Computed values

HfTi5 in P-62m; r2SCAN meta-GGA; Hf 5d electron count per atom (filled states): 3.3; band center ε_5d − E$_{F}$ of occupied Hf states: -1.75 eV; Ti 3d electron count per atom (filled states): 2.9; band center ε_3d − E$_{F}$ of occupied Ti states: -1.39 eV
CaSn(SO$_{4}$)$_{3}$ in R3c; HSE06 hybrid DFT; calculated E$_{g}$^dir: 4.69 eV; calculated band gap with SOC: 4.69 eV; calculated E$_{g}$^dir (with SOC): 4.69 eV
Ca2Pd4AlSn3 in P-4m2; r2SCAN meta-GGA; mean atomic volume: 21.4 Å³ per atom
Mg$_{3}$Pt$_{3}$In in R$\bar{3}$m; r2SCAN meta-GGA; DOS at the Fermi level: 0.41 per eV per atom
Rh$_{4}$Sb in I4/m; r2SCAN meta-GGA; plasma frequency ω$_{p}$: 3.54 eV; root mean square (RMS) electron velocity on the Fermi surface: 2.44 ×10⁵ m/s; ρ$_{0λ}$ product: 10.7 ×10⁻¹⁶ Ω m²; minimum plasma frequency: 3.33 eV; maximum plasma frequency: 3.93 eV; figure of merit ρλ along the optimal transport axis: 8.78 ×10⁻¹⁶ Ω m²
Cu$_{5}$In in P$\bar{6}$2m; r2SCAN meta-GGA; DOS at the Fermi level: 0.28 per eV per atom
Rb2NaVSe4 in Fddd; r²SCAN+rVV10; hole effective mass along the b axis: 1.6 m_e; a-axis hole effective mass: 1.8 m_e; c-axis hole mass m$_{h}$,c: 32 m_e
HfFe$_{6}$Ga$_{6}$ in Immm; r2SCAN meta-GGA; Ga 4p electron count per atom (filled states): 2.4; band center ε_4p − E$_{F}$ of occupied Ga states: -3.68 eV